Computed values

| crystal | space group | system | theory | remark | result | lab value |
|---|---|---|---|---|---|---|
| β-PtO₂ | - | -2.4% biaxial strain in the (001) plane | PBE | - | lowest optical phonon frequency at Γ (imaginary shown as negative) 175.9 cm^-1 | - |
| Ta₃VSe₈ | - | freestanding sheet | PBE | - | electron work function 4.77 eV | - |
| In₆GaSb₇ | R3m | +1.6% biaxial strain in the (0001) plane, other dimensions held | r2SCAN | doubtful | density of states N(E) averaged over approximately EF ± 0.4 eV 0.040 states/eV per atom | - |
| BiSbTe₃ | Pmc2₁ | +1.6% biaxial strain in the (001) plane | r²SCAN+rVV10 | - | computed minimum direct band gap 0.587 eV | - |
| Sn₄GeC₃ | P-43m | - | LDA | - | computed VBM–CBM gap 0.00 eV | - |
| SnSTe | R3m | - | SCAN | - | density of states N(E) averaged over approximately EF ± 0.2 eV 0.577 states/eV per atom; mean Fermi speed 6.707 10⁵ m/s | - |
| MgIn₂S₄ | Fd-3m | - | r2SCAN | - | lowest optical phonon frequency at Γ (imaginary shown as negative) 53.27 cm^-1 | - |
| ordered Sn₁.₅Ge₁.₅N₄ | Pm | -2% biaxial strain in the (001) plane | LDA | - | computed minimum direct band gap 0.952 eV | - |
| ThSbTe | P4/nmm | - | SevenNet-0 (machine-learned potential) | - | C44 23.20 GPa; Poisson's ratio (Hill) 0.356; longitudinal acoustic velocity (polycrystalline average) 3.212 km/s; polycrystalline transverse sound velocity 1.520 km/s; Debye characteristic temperature from elastic data 163.6 K | - |
| high cristobalite (SiO₂) | - | -2.4% uniaxial strain along [001] | PBE | - | computed VBM–CBM gap 5.34 eV | unstrained SiO2 (amorphous, fused silica): band gap 8.9 eV |
| Mg8GdIn4 | C2/m | - | PBE+U | - | unit-cell edge length a 11.85 Å; b-axis lattice constant 10.34 Å; lattice constant c 5.793 Å; conventional unit-cell parameter β 119.1 ° | - |
| GaBP₂ | P-4m2 | - | revPBE | - | volume per atom 16.4 Å³ per atom | - |
| kochkarite (PbBi₄Te₇) | - | +1.5% biaxial strain in the (0001) plane | GFN1-xTB (tight binding) | - | volume per atom 30.5 Å³ per atom | - |
| zinc-blende CdS | F-43m | - | TPSS | - | computed minimum direct band gap 1.232 eV | band gap 2.4 eV (zincblende, 300 K, direct) |
| Ga₄Al₃As₆P | I-4m2 | - | PBE+D3 | - | volume per atom 23.0 Å³ per atom | - |
| TiMo₂NbSi₄ | Pmm2 | - | SCAN | doubtful: it includes the strain energy of another functional's geometry | ΔHf -0.30 eV per atom | - |
| HfSe₂ | - | freestanding sheet, +2.4% uniaxial strain in its plane, at right angles to a shortest lattice vector, other dimensions held | LDA | - | nearest-neighbor distance averaged over all atoms 2.639 Å; vertical height h between the lowest and highest atoms 3.081 Å; minimum first-shell distance around Se 2.639 Å; longest Se–neighbour distance in the first coordination sphere 2.655 Å | - |
| GdFe₂SiC | Cmcm | - | PBE+U | - | ΔHf -0.48 eV per atom | - |
| ZrOS | P-4m2 | at 15 GPa | PBEsol | - | computed minimum direct band gap 1.992 eV | - |
| Sr₂NiMoO₆ | Fm-3m | - | LDA | - | magnetization M 0.20 Bohr magnetons per atom | - |
| Sn2Ta2O7 | Fd-3m | - | RPBE | - | computed VBM–CBM gap 1.44 eV | - |
| SrPbTiSnO₆ | F-43m | - | vdW-DF-cx | doubtful: it includes the strain energy of another functional's geometry | ΔHf -2.50 eV per atom | - |
| NaBrF₂ | R-3m | - | PBEsol | doubtful: the cell is unstable against strain in DFT | C11 -59.57 GPa; C12 83.12 GPa; C13 17.50 GPa; C33 143.9 GPa; C44 -94.13 GPa | - |
| VWO₅ | I4mm | on the lattice of HfWO5 | PW91 | - | density of states N(E) averaged over approximately EF ± 0.2 eV 0.345 states/eV per atom; spin polarisation near the Fermi level 93.78 %; maximum spin magnetic moment on a single atom 0.983 μB | - |